When the reaction BuSH → C4H9S* + H* (by C-H scission; BuSH = butanethiol) on clean NiSi(010) (Pnma setting, b the shortest axis) (1.13 nm² supercell) is calculated with rev-vdW-DF2//r²SCAN+rVV10 (remark: not checked against measurements; the slab has a lower form), the ΔE$_{rxn}$ (separated reactants → adsorbed products) is -0.22 eV.
When the reaction Ru(acac)2(CO)2 → C12H13O6Ru* + H* (by C-H scission; Ru(acac)2(CO)2 = bis(acetylacetonato)dicarbonylruthenium) on bare (0001) face of ruthenium (supercell area 1.57 nm², p$_{gas}$ = 10 Pa) is calculated with transition-state theory on r²SCAN+rVV10 (remark: this method missed its lab check on sticking probabilities; assumes that the H is carried off; the adsorbed molecule has a nearly broken bond; with estimated vibrations), the log10 of the net turnover frequency in s⁻¹ at 150 °C, neglecting competing reactions is 3.7, the log10 of the net turnover frequency in s⁻¹ at 250 °C, neglecting competing reactions is 4.1, the log10 of the net turnover frequency in s⁻¹ at 350 °C, neglecting competing reactions is 4.0 and the log10 of the net turnover frequency in s⁻¹ at 450 °C, neglecting competing reactions is 4.0.